Simulation summary

Y3ScO6 (Ibca) by r²SCAN → magnetic moment 0.00 μB per atom
CsNaS (P6_3/mmc) by rev-vdW-DF2 → magnetic moment 0.00 μB per atom